{"formula": "interstitial O in a stack of amorphous HfO2 and amorphous SiO2 between TiN(001) electrodes with 1.7 more O per nm²", "case": "10.9 Å from the electrode's outer plane at interface 2 (with the amorphous SiO2) and 0.1 Å from the boundary between the oxides, in the amorphous HfO2, 8.6×10¹³ per cm²", "xc": "LAK", "remark": "one site in one model; the defect moves or rebonds away from this site", "charge state adopted at the electrode's Fermi energy [e]": -2, "defect-induced gain in Bader electrons of the electrode": -0.97, "atoms-in-molecules (AIM) net charge on the oxygen atom [e]": -1.54}